Computed values

DFT (r2SCAN) run on TiFePt₂, slab model of the (100) surface, about 8 Å thick ({110} on the underlying tetragonal axes), with Mn for the outermost Fe (remark: doubtful) finished: density of states within about 0.2 eV of the Fermi level = 0.595 states/eV per atom, spin polarisation near the Fermi level = -28.67 %, largest spin moment on one atom = 4.226 μB
r²SCAN+rVV10 run on Pd₅AgZn₄ (101) (P4/mmm), 11.4 Å film finished: density of states within about 0.2 eV of the Fermi level = 0.287 states/eV per atom